Simulation summary

We ran r2SCAN+rVV10 on one Kr atom in amorphous Al2SiO5 (at one cell's bottleneck, in a ring of 4 Al, 2 Si and 6 O atoms, centred 1.37 Å from the nearest atom of the undisturbed glass, closest contact Kr to Al 2.60 Å) (remark: a learned potential made the glass; bonds of the glass change) and found that its jump length across the barrier is 4.7 Å, its max net atomic shift over the hop (glass atoms only) is 0.6 Å, its diffusion barrier of that individual hop from its less stable site, with coarser settings is 1.76 eV and its E_m of that single hop from its lower-energy site (coarser settings) is 3.61 eV.
We ran r2SCAN+rVV10 on one Cl2 molecule in glassy GeS2 (at one cell's bottleneck, in a ring of 9 Ge and 9 S atoms, centred 2.16 Å from the nearest atom of the undisturbed glass, closest contact Cl to S 3.08 Å) (remark: a learned potential made the glass; for the intact gas, which may also react with the glass; one of the path's saddles is unconfirmed, so the barrier may be too low) and found that its jump length across the barrier is 3.8 Å, its max net atomic shift over the hop (glass atoms only) is 0.6 Å, its diffusion barrier of that individual hop from its less stable site, with coarser settings is 0.08 eV and its E_m of that single hop from its lower-energy site (coarser settings) is 0.78 eV.
We ran r2SCAN+rVV10 on one He atom in glassy GeO2 (at one cell's bottleneck, in a ring of 8 Ge and 8 O atoms, centred 2.24 Å from the nearest atom of the undisturbed glass, closest contact He to O 2.38 Å) (remark: a learned potential made the glass) and found that its jump length across the barrier is 5.4 Å, its max net atomic shift over the hop (glass atoms only) is 0.1 Å, its diffusion barrier of that individual hop from its less stable site, with coarser settings is 0.19 eV and its E_m of that single hop from its lower-energy site (coarser settings) is 0.20 eV.
When one H2 molecule in glassy As2Se3 (diffusion bottleneck in a single cell, its center 2.39 Å from the closest atom of the guest-free glass, closest contact d(H–Se) = 2.46 Å) is calculated with r2SCAN+rVV10 (remark: a learned potential made the glass; a lower path may be missing; the top is approximate, as no saddle converged), the jump length across the barrier is 4.1 Å, the max net atomic shift over the hop (glass atoms only) is 0.3 Å, the diffusion barrier of that individual hop from its less stable site, with coarser settings is 0.10 eV and the E_m of that single hop from its lower-energy site (coarser settings) is 0.54 eV.
When one Cl2 molecule in organosilicate glass (SiCOH) with one methyl group to each Si (modelled as Si22C22O33H66) (at one cell's bottleneck, centred 1.09 Å from the nearest atom of the undisturbed glass, closest contact Cl to H 2.66 Å) is calculated with r2SCAN+rVV10 (remark: the glass is a bond-switching model; for the intact gas, which may also react with the glass; a lower path may be missing), the jump length across the barrier is 2.8 Å, the max net atomic shift over the hop (glass atoms only) is 2.0 Å, the diffusion barrier of that individual hop from its less stable site, with coarser settings is 0.17 eV and the E_m of that single hop from its lower-energy site (coarser settings) is 0.73 eV.
We ran r2SCAN+rVV10 on one triplet O2 molecule in amorphous Nb2O5 (at one cell's bottleneck, in a ring of 7 Nb and 7 O atoms, centred 2.05 Å from the nearest atom of the undisturbed glass, closest contact O to O 2.31 Å) (remark: a learned potential made the glass; bonds of the glass change; the search can miss sites where the gas takes an electron or reacts) and found that its jump length across the barrier is 4.9 Å, its max net atomic shift over the hop (glass atoms only) is 0.6 Å, its diffusion barrier of that individual hop from its less stable site, with coarser settings is 0.18 eV and its E_m of that single hop from its lower-energy site (coarser settings) is 0.95 eV.